| Compound | Symmetry | Case | Theory | Remark | Result |
|---|---|---|---|---|---|
| bare (110) face of molybdenum | - | tetrakis(dimethylamido)molybdenum adsorbed, in-plane cell area 1.12 nm² | rev-vdW-DF2//r2SCAN+rVV10 | this method missed its lab check on desorption; the adsorbed molecule has a nearly broken bond | E_ads of the molecule (negative = bound) -3.89 eV |
| gas-phase ion-pair formation e⁻ + ZnCl(acac) → ZnCl⁻ + acac⁺ (rearranged) + e⁻ | - | acac: acetylacetonato | PBE0-D3(BJ)//ωB97X-D3(BJ) | not checked against measurements | thermodynamic threshold energy at 0 K 10.34 eV |
| Ag in place of one Co atom 3.0 Å below the Co/Si-terminated CoSi(100) surface | - | - | rev-vdW-DF2 | this method missed its lab check on pure metals | impurity segregation energy, E(this site) − E(same site type 4.3 Å deep) -0.28 eV |
| tetragonal (P42/nmc) ZrO2 co-doped with 6.25 at.% Y and 6.25 at.% Nb (cation basis) | - | stress-free, Zr28Y2Nb2O64 SQS supercell, one configuration | r2SCAN | the same calculation in r2SCAN+rVV10 missed its lab check | energy difference from the polar Pca2_1 phase, E − E(Pca2_1) 13.4 meV per formula unit |
| pristine RuAl (110) facet | - | Cl atom (in Cl3OW; bonded to W, and to Ru of the surface) of reacted WOCl4 (split into Cl3OW (on Al and Ru) and Cl (on Al and Ru)), coverage = 1.00/nm2 | PBEsol ΔSCF on r2SCAN+rVV10 geometries | its lab check passed, but had no case like this; other products may be lower | Cl 2p3/2 core-electron binding energy (CEBE) from EF on a scale anchored to one measured line 199.20 eV |
| CH3CH(CH)NC(CH3)N(ads) → CH3CH(C)NC(CH3)N(ads) + H(ads) on the Co(0001) surface | - | - | harmonic transition-state theory on optB88-vdW//rev-vdW-DF2 | the same calculation in rev-vdW-DF2 missed its lab check on barriers | log10 of the forward rate constant in s⁻¹ at 200 °C 8.3; log10 of the forward rate constant in s⁻¹ at 300 °C 9.2; log10 of the forward rate constant in s⁻¹ at 400 °C 9.8; common logarithm of the rate constant of the back reaction in s⁻¹ per site, at 300 °C and unit coverages 6.4 |
| first intermediate in the aqueous cleavage of the Ga-N bond of Ga(OH)2(H2O)-NHGa(OH)2(H2O) (a cluster model of GaN) by oxalic acid | - | 3 further explicit waters, etchant at 1 mol/L, a path on which the metal first binds the new group; at this point: with the bond whole and a new group other than water on the metal | B3LYP-D4/C-PCM | - | d(Ga–N) for the bond to the leaving group 1.969 Å |
| bare (111) face of copper | - | reaction Hthd → thd* + H* (by O-H scission; Hthd = 2,2,6,6-tetramethyl-3,5-heptanedione (enol)), in-plane cell area 1.48 nm², pressure of the gas 10 Pa | transition-state theory on optB88-vdW//r2SCAN+rVV10 | r2SCAN+rVV10 missed its lab check on sticking probabilities; assumes that the H is carried off | log10(r_net / s⁻¹) per site at 150 °C, competing reactions neglected -1.4; log10(r_net / s⁻¹) per site at 250 °C, competing reactions neglected -1.1; log10(r_net / s⁻¹) per site at 350 °C, competing reactions neglected -0.9; log10(r_net / s⁻¹) per site at 450 °C, competing reactions neglected -0.7 |
| layered hexagonal (held flat) Al0.75Sc0.25N with Y on 8.33% of the cation sites | - | clamped to the wurtzite phase's (0001) plane at 0% biaxial strain, one quasi-random Al32Sc12Y4N48 cell | r2SCAN | the same calculation in HSE06 missed its lab check | calculated bandgap energy (counting any defect levels) 1.87 eV |
| H_i near the Si3N4/Al0.25Ga0.75N interface, both polar faces of Al0.25Ga0.75N | - | 5.0 Å into the amorphous Si3N4 from interface 1, the metal face, (0001), of Al0.25Ga0.75N against Si3N4, bonded to 1 N at charge +1, bonded to 1 Si at charge -1 | r2SCAN | one site in one model; its depth differs with its charge; the same calculation in HSE06 missed its lab check | energy of the +1/-1 transition level relative to the valence-band edge of Al0.25Ga0.75N 2.60 eV |
| polar Pca2₁ ZrO2 with cation-site Y and anion-site F fractions of 12.5% and 6.25% respectively | - | 0 GPa, Zr28Y4O60F4 quasirandom supercell, single configuration, single domain, 1-axis on the long axis, 3-axis on the polarization vector as defined from cubic fluorite | PBEsol | not checked against measurements | d33 piezoelectric coefficient -2.2 pm/V; d31 piezoelectric coefficient -1.8 pm/V; d32 piezoelectric coefficient -2.5 pm/V; d15 piezoelectric coefficient -2.4 pm/V; d24 piezoelectric coefficient 9.2 pm/V; effective piezoelectric coefficient d33,f of a clamped film along c -3.63 pm/V |
| diamond cubic Si | Fd-3m | Fe on Si's site, charge -1, 1 unpaired electron, no free-carrier scattering | r2SCAN + T-matrix and Boltzmann transport | this method missed its lab check on dopants that give free carriers; leaves out scattering by the defect's spin or reorientation; rough, as it's largely extrapolated to long waves; rough, as its electronic state depends on the k-points | lattice thermal conductivity at 300 K for a defect concentration of 1 × 10²¹ cm⁻³ 8.75 W/(m·K) |